DFT results

Calculations on an O atom (bonded to 3 In and 1 Zn; 2.95 Å from the defect) at an O vacancy (charge +2; the missing O was bonded to 2 In and 1 Ga; nearest metals Ga at 1.7 Å, In at 2.1 Å, In at 2.3 Å, In at 3.2 Å and Ga at 3.3 Å) in amorphous In-Ga-Zn oxide (In:Ga:Zn = 3:1:1) with HSE06 on r²SCAN geometries (remark: such values missed their lab check; a learned potential made the glass) yield a ¹⁷O NMR quadrupolar coupling parameter C_Q of 1.14 MHz. With PBEsol on r²SCAN geometries, we obtain for substitutional niobium on the zirconium site in cubic zirconium monocarbide (space group No. 225) (chemical potentials bounded by the elemental phases or spontaneous vacancy formation, competing compounds not considered) (remark: not checked against measurements) a solution energy of Nb under Zr-rich conditions, relative to bulk Nb of -0.50 eV and a solution energy of Nb under C-rich conditions, relative to bulk Nb of -1.47 eV. Calculations on C_i near the SiO₂/4H-SiC(1-100) interface (0.9 Å into the 4H-SiC from interface 1, bonded to 3 C at charge +2, bonded to 3 C + 1 Si at charge -2) with HSE06 (remark: one site in one model; one charge is only metastable; includes a wider rearrangement of the stack; the defect moves or rebonds away from this site; this method missed its lab check) yield an optical transition level for charge -2 → -1 above E_V of 4H-SiC of 2.78 eV, a Franck-Condon shift in the final state of the -2 → -1 charge transition of 0.65 eV and a configuration-coordinate difference ΔQ between the -1 and -2 charge states of 1.4 amu^½ Å. Calculations on an O atom (bonded to 3 Ga; 3.39 Å from the defect) at an O vacancy (charge 0; the missing O was bonded to 3 Ga; nearest metals Ga at 1.6 Å, Ga at 1.6 Å, Ga at 2.7 Å, Ga at 3.1 Å and Ga at 3.6 Å) in glassy Ga₂O₃ with LAK on r²SCAN geometries (remark: such values missed their lab check; a learned potential made the glass) yield a ¹⁷O NMR quadrupolar coupling parameter C_Q of 5.83 MHz.